PBEsol+D3(BJ) predicts that Ca2MgO3 [P-3m1] has an elastic Debye temperature of 732.3 K.

PET-OMAD-S (machine-learned potential) predicts that ScAuGa [C2/m] has an elastic Debye temperature of 255.4 K.

MACE-MPA-0 (machine-learned potential) gives WFeRu6 [P4/mmm] (remark: not the ground state) an elastic Debye temperature of 475.8 K.

r²SCAN predicts that TaV2Ni6Mg3 [Cmmm] has an elastic Debye temperature of 396.1 K.